First-principles data

We ran DFT (r2SCAN) on chlorine on an interstitial interface site of a TiN(001) film on Si(001) (1.35×10¹⁴/cm²) (remark: the Fermi level reaches a band edge; a lone dopant may differ; an idealized interface; this method failed its lab check) and found that its electron injection barrier at the contact is 0.78 eV and its Φ$_{Bp}$ is 0.00 eV.
When the interface of β-Al$_{0.75}$Ga$_{1.25}$O$_{3}$ with β-Al$_{1.5}$Ga$_{0.5}$O$_{3}$, pseudomorphic on β-Al$_{1.5}$Ga$_{0.5}$O$_{3}$(010) is calculated with a dielectric-dependent hybrid+SOC, the CBO (β-Al$_{1.5}$Ga$_{0.5}$O$_{3}$ − β-Al$_{0.75}$Ga$_{1.25}$O$_{3}$) is 0.759 eV, the calculated band gap of β-Al$_{0.75}$Ga$_{1.25}$O$_{3}$ is 6.154 eV and the calculated band gap of β-Al$_{1.5}$Ga$_{0.5}$O$_{3}$ is 7.064 eV.
When Ba$_{3}$As$_{14}$(010) with a gold(110) overlayer is calculated with r²SCAN+rVV10 (remark: this method failed a lab check: work of separation), the W$_{sep}$ is 1.11 J/m².
We ran r²SCAN+rVV10 on lanthanum copper oxysulfide (001) with a Co$_{2}$FeAl(100) overlayer (remark: this method failed a lab check: work of separation) and found that its W$_{sep}$ is 2.55 J/m².
When molybdenum(110) on lanthanum gallate (120) (orthorhombic perovskite type) is calculated with r²SCAN+rVV10 (remark: the interface didn't stay intact), the interface distance d$_{int}$ is 1.27 Å.
We ran r²SCAN with HSE06 band edges on Ti5Sn3 on c-BN(001) (remark: this method failed its lab check) and found that its n-type Schottky barrier height is 2.75 eV and its p-type Schottky barrier height is 3.03 eV.
When a Zr$_{3}$Ir/amorphous alumina stack is calculated with DFT (r2SCAN) (remark: a learned potential made the glass), the workfunction of the detached gate metal is 3.294 eV and the work of adhesion W$_{ad}$ for rigid separation is 3.381 J/m².
When hafnium silicate (100) with a vanadium dihydride (110) overlayer is calculated with r²SCAN+rVV10, the minimum distance across the interface d$_{min}$ is 1.94 Å and the interfacial dipole is -0.25 eV.
We ran HSE06+SOC on the interface of GaAs$_{0.6875}$P$_{0.3125}$ with gallium arsenide, pseudomorphic on GaAs(001) and found that its CBO (GaAs − GaAs$_{0.6875}$P$_{0.3125}$) is -0.163 eV, its VBO (GaAs$_{0.6875}$P$_{0.3125}$ − GaAs) is -0.082 eV, its calculated band gap of GaAs$_{0.6875}$P$_{0.3125}$ is 1.550 eV and its calculated band gap of GaAs is 1.304 eV.
When the H-terminated diamond(111)–Rh$_{2}$Sn interface is calculated with DFT (r2SCAN), the interface energy is -0.01 J/m².
When a largely disordered CaPt/amorphous zirconia stack, with 2 O/nm² at the interface is calculated with DFT (r2SCAN) (remark: a learned potential made the glass; this method failed its lab check), the WF_eff is 3.521 eV.
When PtSn on 6H-SiC(000-1) is calculated with DFT (r2SCAN), the interface energy is 1.35 J/m².
We ran r²SCAN+rVV10 on lanthanum disilicate (011) with a beryllium telluride (110) overlayer and found that its W$_{sep}$ is 0.66 J/m², its minimum distance across the interface d$_{min}$ is 1.53 Å and its interfacial dipole is 1.81 eV.
We ran r²SCAN+rVV10 on Pnma NiGe(001) on Pna21 MgSiN2(010) and found that its minimum distance across the interface d$_{min}$ is 1.89 Å and its interfacial dipole is 0.73 eV.
We ran r²SCAN+rVV10 on boron arsenide (110) with a trititanium aluminide (10$\bar{1}$0) overlayer and found that its minimum distance across the interface d$_{min}$ is 2.28 Å and its interfacial dipole is -0.35 eV.
When a crystalline MoAlC$_{2}$/amorphous alumina stack, with 7 O/nm² at the interface is calculated with r²SCAN with HSE06 band edges (remark: a learned potential made the glass; doubtful), the p-type Schottky barrier height is 3.489 eV.
When lanthanum oxytelluride (101) with a tetragonal hafnium oxide (101) overlayer is calculated with r²SCAN+rVV10, the W$_{sep}$ is 0.70 J/m², the minimum distance across the interface d$_{min}$ is 2.63 Å and the interfacial dipole is 1.36 eV.
We ran r²SCAN+rVV10 with HSE06 band edges on Cmc21 Si2N2O(110) on R-3m B6O(0001) and found that its VBO (Si$_{2}$N$_{2}$O − B$_{6}$O) is -0.64 eV and its CBO (Si$_{2}$N$_{2}$O − B$_{6}$O) is 3.21 eV.
When an interstitial O atom at the GaP-on-Si(001) interface (1.69×10¹⁴/cm²) is calculated with hybrid DFT (HSE06), the energy of an interstitial in bulk Si relative to the main interface site is 0.20 eV, the energy difference, interfacial interstitial minus principal interface site is 0.00 eV and the relative energy of an interstitial in the bulk of GaP (main interface site as zero) is 1.59 eV.
We ran DFT (r2SCAN) on SiO$_{2}$/4H-SiC(0001) interface with Ga on the Si site (1.74×10¹⁴/cm²) (remark: an idealized interface; this method failed its lab check) and found that its impurity segregation energy at the interface with respect to the 4H-SiC bulk is -0.24 eV.
When lithium bromide (100) with a nickel disilicide (110) overlayer is calculated with r²SCAN+rVV10 (remark: this method failed a lab check: work of separation), the W$_{sep}$ is 0.29 J/m².
We ran r²SCAN+rVV10 with HSE06 band edges on hexagonal molybdenum disulfide (0001) grown on molybdenum diselenide (0001) and found that its VBO (MoS$_{2}$ − MoSe$_{2}$) is -0.47 eV and its CBO (MoS$_{2}$ − MoSe$_{2}$) is -0.43 eV.
We ran DFT (r2SCAN) on the SiGe(001)–MgLa interface and found that its interface energy is -1.42 J/m².
When lead sulfide (110) grown on scandium niobate (110) is calculated with r²SCAN+rVV10 with HSE06 band edges, the VBO (PbS − ScNbO$_{4}$) is 3.44 eV.
When the interface of In$_{0.4375}$Ga$_{0.5625}$P with Al$_{0.375}$Ga$_{0.625}$As, pseudomorphic on GaAs(001) is calculated with HSE06+SOC, the CBO (Al$_{0.375}$Ga$_{0.625}$As − In$_{0.4375}$Ga$_{0.5625}$P) is 0.114 eV, the VBO (In$_{0.4375}$Ga$_{0.5625}$P − Al$_{0.375}$Ga$_{0.625}$As) is -0.257 eV, the calculated band gap of In$_{0.4375}$Ga$_{0.5625}$P is 1.955 eV and the calculated band gap of Al$_{0.375}$Ga$_{0.625}$As is 1.812 eV.
When Fd-3m Si(110) on P-4m2 AlGaAs2(100) [zincblende (110)], fit 2 is calculated with hybrid DFT (HSE06) (remark: not checked against measurements), the VBO (Si − AlGaAs$_{2}$) is 0.08 eV and the CBO (Si − AlGaAs$_{2}$) is -0.55 eV.
When Cmc21 Si2N2O(100) on monolayer MoS2 is calculated with r²SCAN+rVV10 (remark: carriers leaked into the film; this method missed its lab check), the static dielectric constant ε$_{⊥}$ of the film perpendicular to its plane is 5.47.
When the interface of germanium with Al$_{0.6875}$Ga$_{0.3125}$P$_{0.875}$Sb$_{0.125}$, pseudomorphic on Ge(110) is calculated with HSE06+SOC, the VBO (Ge − Al$_{0.6875}$Ga$_{0.3125}$P$_{0.875}$Sb$_{0.125}$) is 1.045 eV, the calculated band gap of Ge is 0.716 eV and the calculated band gap of Al$_{0.6875}$Ga$_{0.3125}$P$_{0.875}$Sb$_{0.125}$ is 1.701 eV.
We ran r²SCAN+rVV10 with HSE06 band edges on Pm-3m ZrRu(100) on Cmcm La3TaO7(110) (remark: this method failed a lab check: a barrier's change between two metals on one substrate) and found that its n-type Schottky barrier height is 1.91 eV and its p-type Schottky barrier height is 3.01 eV.
We ran r²SCAN+rVV10 on R-3 MgTiO3(01-12) on P21 HfZrO4(10-2) [ferroelectric hafnia (210)] and found that its W$_{sep}$ is 1.95 J/m², its minimum distance across the interface d$_{min}$ is 1.87 Å and its interfacial dipole is -0.26 eV.
When Gd on 3C-SiC(001) is calculated with r²SCAN with HSE06 band edges (remark: this method failed its lab check; 4f levels left out), the n-type Schottky barrier height is 0.49 eV and the p-type Schottky barrier height is 1.73 eV.
When a crystalline Ti$_{3}$Tl/amorphous hafnium oxide stack, with 2 O/nm² at the interface is calculated with r²SCAN with HSE06 band edges (remark: a learned potential made the glass; doubtful), the p-type Schottky barrier height is 4.34 eV.